1. rutile TiO2 supercell (8 formula units) with 1 Sn substituting for Ti, (001) film at 0% biaxial strain, space group C2/m: r²SCAN+rVV10 (remark: not checked against measurements) E(strained) − E(stress-free) 0.0 meV per formula unit, ½(σ11 + σ22) in the film plane (positive when tensile) 0.0 GPa
2. gas-phase reaction Rh(thd)(C2H4)2 → Rh(thd)(C2H4) + C2H4, thd: 2,2,6,6-tetramethyl-3,5-heptanedionato: PBE0-D3(BJ) reactant Rh-C distance to the leaving group 2.101 Å, sum of Wiberg-Mayer bond orders to the leaving ligand 1.09, Bader charge of the leaving ligand in the reactant -0.06 e, electronic bond dissociation energy without fragment relaxation 230 kJ/mol
3. rhodium silicide (Pnma, #62), vacancy on the Rh sublattice: r²SCAN + defect scattering theory (remark: not checked against measurements; only the initial slope, as a whole at.% may add far less) isotropic average of the dilute-limit defect resistivity per at.% 88.1 μΩ cm per at.%, dilute-limit defect resistivity per at.% for current along a 179 μΩ cm per at.%, residual resistivity increase per at.% of defects along [010], dilute limit 27.6 μΩ cm per at.%, c-axis residual resistivity per atomic percent in the dilute limit 57.5 μΩ cm per at.%
4. 5-layer stack of WS2 in AbA BcB CbC AcA CbC stacking, sites lettered from the bottom, anions in capitals: DFT (LDA) (remark: not checked against measurements) valence-band maximum (VBM) vs. vacuum above the slab -5.305 eV, conduction band edge Ec relative to the vacuum level on the upper side -4.353 eV
5. substitutional defect P_S in an unsupported 1T-PtS2 sheet one monolayer thick: dielectric-dependent range-separated hybrid r²SCAN favoured charge state q for EF in the middle of the gap 0.00 e, highest stable charge state 1 e, lowest stable charge state -1 e
6. gaseous Hf(OMe)2⁺, doublet, cation of: dimethoxohafnium: ωB97X-D3(BJ) Hirshfeld partial charge on hafnium 1.09 e, partial charge on each coordinated methoxy group in the Hirshfeld scheme -0.05 e, integrated spin density on the Hf atom (Hirshfeld partitioning) 0.97, net Hirshfeld spin per methoxy fragment 0.01
7. single Cu atom on free-standing monolayer 1H-MoS2 with one S of the top layer substituted by O: rev-vdW-DF2 on r²SCAN+rVV10 geometries (remark: the same calculation in r2SCAN+rVV10 missed its lab check) E_sheet + E_free atom − E_sheet+atom at the most stable site 1.34 eV, transition-state energy for penetration relative to the free atom 3.13 eV, relative energy of the deepest site (zero: adatom on pristine sheet) 0.02 eV, energy at the top of the pass-through path measured from the adatom state on the pristine monolayer 4.48 eV
8. free-standing rhombohedral (R3) HfO2(111) slab with 5 cation layers, indexed on a 5.1 × 5.1 × 5.1 Å cell, 1×2 cell, with 1 × (O²⁻ added on the positive face and O²⁻ taken off on the negative face) per 88 Å² cell, faces named by its polarization as cut: r²SCAN on r²SCAN+rVV10 geometries (remark: not checked against measurements) energy of the uncleaved crystal above the bulk monoclinic phase (space group P21/c) 203.7 meV per cation
9. CH3CH2CH3 adsorbed on the Rh(211) surface: detailed balance with unit sticking on rev-vdW-DF2 (remark: this method missed its lab check on binding energies) log10(kd/s⁻¹) for desorption at 200 °C 10.4, log10(kd/s⁻¹) for desorption at 300 °C 11.3, log10(kd/s⁻¹) for desorption at 400 °C 11.8
10. CH2CH2I* on CH2CHCH2-precovered Mo(110), 2.7 CH2CHCH2 nm⁻², 1.12 nm² cell: r²SCAN+rVV10//rev-vdW-DF2 (remark: the same calculation in rev-vdW-DF2 missed its lab check on clean surfaces; an adsorbed state may be short-lived) change in adsorption energy relative to the clean surface (positive = weaker binding) 0.05 eV
11. SiO adsorbate on Mo5Si3(110), Si-terminated: rev-vdW-DF2 (remark: this method missed its lab check on binding energies) harmonic ΔG_ads at 200 °C, 10 Pa -1.07 eV, harmonic ΔG_ads at 300 °C, 10 Pa -0.82 eV, harmonic ΔG_ads at 400 °C, 10 Pa -0.57 eV
12. shorted metal-ferroelectric-metal structure of Pca2_1 Hf0.5Zr0.5O2(001) with Mo(110) as top and bottom electrodes, 8 cation planes thick, ordered alloy, at -1% biaxial strain, bcc Mo strained to fit the film, abrupt single-domain model, polarization counted from cubic fluorite, planes counted from the interface that the polarization points away from: r²SCAN+rVV10 (remark: not checked against measurements) mean net Bader charge on the cations of cation layer 7 2.66 e, mean net Bader charge on the cations of cation layer 8 2.30 e
13. a free-standing (100) film of 6 cation layers cut from polar orthorhombic (Pca21) Hf0.5Zr0.5O2, polar axis c, Hf and Zr in alternate planes, 1×2 cell, bare, doped with 1 Ge for Hf per 51 Å² cell, dopants in the second cation layer at the face with the lower vacuum level before doping: LDA on r²SCAN+rVV10 geometries (remark: not checked against measurements) Ge dopant formation energy with rutile GeO2 as source and monoclinic HfO2 as sink 0.066 eV per Ge, change in the vacuum-level step ΔE_vac due to doping (high-E_vac minus low-E_vac surface, labeled before doping) -0.05 eV
14. a-SiO2 (1.4 free OH nm⁻²), etch step (*O)SiF3 + HF(g) → *OH + SiF4(g) (HF breaking the last Si-O back bond; once the site has reacted with 2 HF), at the Si that starts bonded to F at 1.56, F at 1.57, F at 1.58 and O at 1.59 Å, whose 1.59 Å bond breaks, 1.45 nm² cell: RPBE//r²SCAN+rVV10 (remark: r2SCAN+rVV10 missed its lab check on barriers; one patch of a glass that a learned potential made; one site of one small amorphous model; the surface is metastable, as it has a lower form) activation energy Ea with respect to the adsorbed reactant state 1.08 eV, transition-state energy minus the sum of the isolated reactant energies 1.12 eV, reverse barrier from the adsorbed products 1.04 eV, overall Ea (max. rise from any state to a later one, incl. desorption) 1.12 eV
15. underdense amorphous InGaZnO4 of density 4.75 g/cm³, Ga atom (neighbours O at 1.82, 1.82, 1.84 and 1.85 Å; nearest metal In at 2.79 Å), defect-free, quenched sample 2: HSE06 ΔSCF on r²SCAN geometries (remark: not checked against measurements; a learned potential made the glass) Ga 2p core-level binding energy shift relative to the Ga average in the defect-free film -0.53 eV
16. bare Cu(111) surface, reaction [C2H5O]* + Hf(OtBu)4 → OtBu* + [C2H5O]Hf(OtBu)3 (Hf(OtBu)4 = tetrakis(tert-butoxo)hafnium) at a full inhibitor layer of ethanol (bound by EtOH → C2H5O* + ½ H2; 4.7 per nm²), less one molecule per cell,, 1.48 nm² cell, gas at 10 Pa: transition-state theory on optB88-vdW//r²SCAN+rVV10 (remark: not checked against measurements; from a constrained structure, not a true saddle; with estimated vibrations) Arrhenius activation energy of the surface reaction starting from the adsorbed state at 250 °C 1.04 eV, lg(k/s⁻¹) for the reaction starting from the adsorbed state, 250 °C 2.6, log kb (base 10, backward reaction, s⁻¹) at 250 °C 1.4, log10 of the reaction probability at 250 °C -7.3